{"formula": "low-density a-InGaZnO₄ (ρ = 5.24 g/cm³)", "case": "Ga atom (bonded to 4 O; 2.75 Å from the defect) at interstitial H (charge -1; as H on metal; nearest metals Zn at 1.8 Å, In at 1.9 Å, Zn at 2.7 Å, Ga at 2.7 Å and In at 2.8 Å)", "xc": "r²SCAN", "remark": "such values missed their lab check; a learned potential made the glass; usually not the lowest form at this charge; includes a lasting rearrangement of the glass", "NQCC C_Q for Ga-71 [MHz]": 19.0, "electric-field-gradient (EFG) asymmetry η": 0.73}
{"formula": "α-cristobalite SiO₂(101) surface with 2.4 OSi(CH3)3 and 2.4 OH groups per nm²", "case": "O atom (in O4Ru; bonded to Ru; accepting an H bond from O; one of 2 alike) of reacted RuO4 (turned into CH3O4Ru (with CH3 from the slab, on Si)), areal coverage of 0.61 per square nanometer", "xc": "r2SCAN ΔSCF on r2SCAN+rVV10 geometries", "remark": "its lab check passed, but had no case like this; one of several forms of this termination; other products may be lower", "O 1s CLS in the initial-state approximation, relative to the substrate peak [eV]": 1.63}